Simulation summary

## Sb₂TeS₅(1 0 0) slab (Cmcm)
r2SCAN+rVV10 results
surface energy γ: 0.12 J m-2

## Zn5Se4S (R3m), (11-20) surface
r2SCAN+rVV10 results
surface energy γ: 0.56 J m-2